Calculated properties

| Compound | Symmetry | Case | Method | Remark | Result |
|---|---|---|---|---|---|
| Ag₂InBS₄ | I-4 | - | GGA-PBEsol | - | cell volume per atom 19.6 Å³/atom |
| K2FeO6I | Fm-3m | neutral He interstitial, 40-atom cell | GGA-PBEsol | not the ground state; doubtful: the moment doesn't fit the electron count, so bands are partly filled on this k-mesh | total spin magnetic moment of the cell 19.78 μB; largest local magnetic moment (spin contribution) 3.782 μB |
| ZrNbFe2P2 | Pmn21 | - | HISS | - | cell volume per atom 12.8 Å³/atom |
| Mg₅NiRh₅P | C2/m | two solute atoms near each other | r2SCAN+rVV10 | - | DOS within ~0.4 eV of EF 0.297 states/eV per atom; E_int of the pair (< 0 for attraction) 0.096 eV |